First-principles data

[GGA-PBEsol] MnCoNi3 in Cm: magnetic moment = 1.28 μB/atom
[LDA (VWN)] L12 PtFe3, (110) plane strained biaxially by +2.4%, remaining dimensions unchanged: magnetic moment = 2.15 μB/atom [measured: unstrained PtFe3 (Cu3Au type, Pm-3m): saturation moment per atom 2.24 μB (0 K, ordered state)]
[GGA-PBEsol] BiYMn2O6 in R3, using the Mg2YBiO6 cell parameters: magnetic moment = 0.80 μB/atom
[r²SCAN] HfZrMn4 in F-43m: magnetic moment = 0.76 μB/atom
[BEEF-vdW] rhombohedral LaFeO3 in R-3c, -1.2% biaxial strain in the (0001) plane: magnetic moment = 0.66 μB/atom [measured: unstrained LaFeO3 (orthorhombic perovskite, Pnma): saturation moment per atom 0.0088 μB (single crystal, in a saturating field, weak ferromagnetic moment of canted antiferromagnet)]
[LDA+U] TlGdS2 in R-3m: magnetic moment = 1.75 μB/atom
[HSE06+D3(BJ)] IrClBr3 in Cc: magnetic moment = 0.20 μB/atom
[HSE12s] CoB (cobalt monoboride) in P6_3/mmc, using the IrB cell parameters: magnetic moment = 0.86 μB/atom
[LDA] MoAu5 in C2/m: magnetic moment = 0.07 μB/atom
[LDA] AlMn3 in Fm-3m (remark: not the ground state): magnetic moment = 0.69 μB/atom
[r²SCAN] Fe7Mn in Fm-3m, using the MnNi7 cell parameters: magnetic moment = 2.74 μB/atom
[SCAN] MnZrBa2O6 in Fm-3m (remark: not the ground state): magnetic moment = 0.30 μB/atom
[WC] Cu3Au-type Mn3Ge, [001] axis strained uniaxially by -1.2%: magnetic moment = 1.74 μB/atom [measured: unstrained Mn3Ge (D0_22, I4/mmm): saturation moment per atom 0.23 μB (298 K, composition Mn3.4Ge)]
[LDA (VWN)] inverse Heusler Mn2RuSn in F-43m, on the lattice of Mn2FeSn: magnetic moment = 1.36 μB/atom
[GGA-PBEsol] Ni4Ru3Co in P4/mmm: magnetic moment = 0.33 μB/atom
[HSE06+D3(BJ)] WVS3Se in P3m1: magnetic moment = 0.17 μB/atom